Compound & System & Theory & Distance from H to Te (the 6th nearest Te) [Å] \\
\hline
zinc-blende ZnTe & interstitial H, charge state -1 & GGA-PBEsol & 3.17 \\